First-principles data

Sc2InAlO6 [R3], neutral Sc vacancy (VSc) (site 1 of 2), supercell of 40 atoms; PBEsol; average outward relaxation of the first-neighbor shell around the defect: 0.193 Å; maximum change in position of a host atom: 0.403 Å
CdZnSSe [P3m1], neutral Cd vacancy (VCd) (next to 3 S and 1 Se), supercell of 32 atoms; PBE; average outward relaxation of the first-neighbor shell around the defect: -0.139 Å; maximum change in position of a host atom: 0.164 Å
NiSnO2Cl2 [Pmm2], neutral Ni vacancy, 24-atom cell; rev-vdW-DF2; average outward relaxation of the first-neighbor shell around the defect: 0.167 Å; maximum change in position of a host atom: 0.420 Å
In3Ga4AlAs8 [Pm], neutral Al on the Ga site (AlGa) (site 4 of 4), supercell of 32 atoms; PBE; average outward relaxation of the first-neighbor shell around the defect: -0.009 Å; maximum change in position of a host atom: 0.013 Å
MnBi2Se2Te2 [P1], neutral Se vacancy (VSe) (next to 3 Bi), supercell of 28 atoms; rVV10; average outward relaxation of the first-neighbor shell around the defect: -0.139 Å; maximum change in position of a host atom: 0.247 Å
Mg2Zn3S5 [Cm], neutral S vacancy (site 5 of 5), 30-atom cell; PBE; average outward relaxation of the first-neighbor shell around the defect: -0.288 Å; maximum change in position of a host atom: 0.494 Å
Fe2Co21B6 [Fm-3m], neutral B vacancy, 29-atom cell; PBE; average outward relaxation of the first-neighbor shell around the defect: -0.045 Å; maximum change in position of a host atom: 0.060 Å
HgZnSeTe [R3m], neutral Te on the Zn site (TeZn), supercell of 28 atoms; PBEsol; average outward relaxation of the first-neighbor shell around the defect: 0.227 Å; maximum change in position of a host atom: 0.679 Å
Al2PAs [P3m1], neutral Al vacancy (VAl) (next to 3 As and 1 P), supercell of 36 atoms; PBE; average outward relaxation of the first-neighbor shell around the defect: -0.135 Å; maximum change in position of a host atom: 0.173 Å
Ga2AlAsSb2 [Cm], neutral Ga vacancy (VGa) (site 3 of 4), supercell of 36 atoms; PBE; average outward relaxation of the first-neighbor shell around the defect: -0.285 Å; maximum change in position of a host atom: 0.365 Å
SnBiSbTe4 [R3m], neutral Bi on the Sb site (BiSb), supercell of 28 atoms; rev-vdW-DF2; average outward relaxation of the first-neighbor shell around the defect: 0.046 Å; maximum change in position of a host atom: 0.062 Å
GaAl2Sb3 [Cm], neutral Al vacancy (VAl) (site 1 of 3), supercell of 36 atoms; PBEsol; average outward relaxation of the first-neighbor shell around the defect: -0.320 Å; maximum change in position of a host atom: 0.414 Å
C3Si2 [R3m], neutral C vacancy (site 1 of 6), 40-atom cell; PBEsol; average outward relaxation of the first-neighbor shell around the defect: 0.006 Å; maximum change in position of a host atom: 0.091 Å
ZrSiTe [P4/nmm], neutral Si vacancy (VSi), supercell of 24 atoms; PBEsol; average outward relaxation of the first-neighbor shell around the defect: 0.015 Å; maximum change in position of a host atom: 0.082 Å
WMoSSe3 [P3m1], neutral Se vacancy (VSe) (site 2 of 3), supercell of 24 atoms; PBE+D3(BJ); average outward relaxation of the first-neighbor shell around the defect: -0.077 Å; maximum change in position of a host atom: 0.097 Å
In2PAs [P-4m2], neutral P vacancy (VP), supercell of 32 atoms; r²SCAN; average outward relaxation of the first-neighbor shell around the defect: -0.224 Å; maximum change in position of a host atom: 0.246 Å
MgZn4O5 [R-3m], neutral Mg vacancy (VMg), supercell of 40 atoms; PBE; average outward relaxation of the first-neighbor shell around the defect: 0.149 Å; maximum change in position of a host atom: 0.152 Å
Ta6CN2 [P312], neutral C on the N site (CN) (site 1 of 2), supercell of 27 atoms; LDA; average outward relaxation of the first-neighbor shell around the defect: 0.005 Å; maximum change in position of a host atom: 0.015 Å
Ti4VCrC4 [C2/m], neutral Ti vacancy (Vac_Ti) (site 1 of 2), supercell of 30 atoms; LDA; average outward relaxation of the first-neighbor shell around the defect: -0.030 Å; maximum change in position of a host atom: 0.071 Å
Al5P4As [R3m], neutral P-on-Al antisite (site 2 of 5), 70-atom cell; PBE; average outward relaxation of the first-neighbor shell around the defect: 0.060 Å; maximum change in position of a host atom: 0.190 Å
cubic BaZrO3, neutral Zr on the Ba site (ZrBa), supercell of 40 atoms; PBE; average outward relaxation of the first-neighbor shell around the defect: -0.025 Å; maximum change in position of a host atom: 0.441 Å
CrTaO4 [Cmmm], neutral Cr on the Ta site (CrTa), supercell of 24 atoms; PBEsol; average outward relaxation of the first-neighbor shell around the defect: -0.001 Å; maximum change in position of a host atom: 0.112 Å
chalcopyrite CuGaSe2, neutral Ga on the Cu site (GaCu), supercell of 32 atoms; PBEsol; average outward relaxation of the first-neighbor shell around the defect: 0.122 Å; maximum change in position of a host atom: 0.124 Å
GaAlAs2 [P3m1], neutral As vacancy (VAs) (site 1 of 6), supercell of 48 atoms; PBEsol; average outward relaxation of the first-neighbor shell around the defect: -0.227 Å; maximum change in position of a host atom: 0.617 Å